DFT results

Crystal	Symmetry	Case	Functional	Remark	Result
(101) face of α-cristobalite (SiO₂) bearing 4.9 NH₂ per square nanometre	-	reaction N-H* + InMe3 → N-InMe2* + CH4 (first ligand exchange), 1.63 nm² supercell	HSE06-D3(BJ)//r2SCAN+rVV10	the surface is metastable, as it has a lower form	lowest unoccupied orbital energy of the slab on the vacuum scale after the step, once any gaseous product has left -0.97 eV
amorphous InGaZnO4 of low density (5.24 g/cm³)	-	O atom (bonded to 2 In, 1 Ga and 1 Zn; to 1 In, 1 Ga and 1 Zn without the defect; 2.88 Å from the defect) at interstitial H (charge -1; as H on metal; nearest metals In at 1.7 Å, Ga at 2.7 Å, Zn at 3.0 Å, Zn at 3.3 Å and Ga at 3.5 Å)	r2SCAN	such values missed their lab check; a learned potential made the glass; usually not the lowest form at this charge	nuclear quadrupole coupling constant C_Q of ¹⁷O 3.33 MHz; η_Q 0.32
flake-C10 adsorbed on Ru(0001)	-	flake-C10: two fused rings of six bare carbon atoms	rev-vdW-DF2	this method missed its lab check	formation energy relative to CH₄(g) and H₂(g) 16.24 eV
monoclinic hafnium oxide	P2₁/c, no. 14	Tiᵢ defect, charge +3, spin 1/2, about C1 symmetry, nucleus: O with 1 Ti at 1.97 Å and 3 Hf at 2.14 to 2.23 Å, 1.97 Å from the atom with the most spin	HSE06	-	principal component of A(¹⁷O) with the smallest absolute value 5.59 MHz; principal component of A(¹⁷O) with the second-largest magnitude -6.03 MHz; ¹⁷O A-tensor eigenvalue of largest magnitude 6.75 MHz; core contribution to the ¹⁷O Fermi contact term 0.95 MHz